First-principles data

PBE+D3(BJ) gives a V_{Sn}[0] center (next to 1 Ge and 3 Si) in trigonal Sn2GeSi [#156] (under -0.75% of biaxial strain in the (0001) plane, 36-atom cell) a calculated gap between filled and empty levels of 0.000 eV.

HSE06+D3(BJ) predicts that a Cu_{Zn} center in rhombohedral Sn2ZnMgO6 [#146] (1 in 4) has a calculated gap between filled and empty levels of 0.000 eV, a net spin moment of the cell of 1 μB and a largest spin moment on one atom of 0.693 μB.

PBEsol gives a V_{Mg}[0] center in trigonal TiAl2MgO6 [#164] (40-atom cell) (remark: doubtful: the moment doesn't fit the electron count, so bands are partly filled on this k-mesh) a calculated gap between filled and empty levels of 0.000 eV.

PBEsol gives P substituting for As (site 4 of 4) in In3GaAs4 [R3m] (1 in 16) a calculated gap between filled and empty levels of 0.000 eV.

PBEsol gives a Ta_{W} center (site 2 of 3) in tetragonal MoW3O12 [#75] (1 in 6) a calculated gap between filled and empty levels of 0.000 eV and a calculated widest gap near the Fermi level of 0.204 eV.

LDA predicts that trigonal ZrTiS4 [#156] has a calculated gap between filled and empty levels of 0.167 eV.

HSE06 predicts that a neutral Na vacancy (site 3 of 3) in Na14Mn2O9 [P-3] (25-atom cell) has a calculated gap between filled and empty levels of 1.401 eV, a net spin moment of the cell of 9 μB and a largest spin moment on one atom of 4.417 μB.

PBEsol gives Cl substituting for S (site 5 of 5) in Zr3TiS5Se3 [P3m1] (6.67% Cl) a calculated gap between filled and empty levels of 0.000 eV.